Calculated properties

Within rev-vdW-DF2, CH3CHCHC(CH3)O adsorbed on Al/Cu-terminated θ-CuAl2(101) (remark: this method missed its lab check on binding energies) is found to have a harmonic ΔG_ads at 200 °C, 10 Pa of -0.36 eV, a harmonic ΔG_ads at 300 °C, 10 Pa of -0.07 eV and a harmonic ΔG_ads at 400 °C, 10 Pa of 0.22 eV.

Within RPBE//rev-vdW-DF2, Al(dmap)Cl2 adsorbed on Al-terminated NiAl(100) (dmap: 1-dimethylamino-2-propoxide) (remark: the same calculation in rev-vdW-DF2 missed its lab check on binding energies) is found to have a harmonic ΔG_ads at 200 °C, 10 Pa of 0.44 eV, a harmonic ΔG_ads at 300 °C, 10 Pa of 0.74 eV and a harmonic ΔG_ads at 400 °C, 10 Pa of 1.03 eV.

Within optB88-vdW//rev-vdW-DF2, Hdmap adsorbed on Al-terminated Ni2Al3(10-11) (Hdmap: 1-dimethylamino-2-propanol) (remark: the same calculation in rev-vdW-DF2 missed its lab check on binding energies) is found to have a harmonic ΔG_ads at 200 °C, 10 Pa of 0.03 eV, a harmonic ΔG_ads at 300 °C, 10 Pa of 0.32 eV and a harmonic ΔG_ads at 400 °C, 10 Pa of 0.61 eV.

Within rev-vdW-DF2, Ir(C2H4)2Cp adsorbed on Ir(100) (remark: this method missed its lab check on binding energies) is found to have a harmonic ΔG_ads at 200 °C, 10 Pa of -0.29 eV, a harmonic ΔG_ads at 300 °C, 10 Pa of -0.02 eV and a harmonic ΔG_ads at 400 °C, 10 Pa of 0.25 eV.